Compound	Symmetry	Theory	Enthalpy of formation [eV atom⁻¹]
KPt$_{2}$Se$_{3}$	R$\bar{3}$m	LAK	-0.8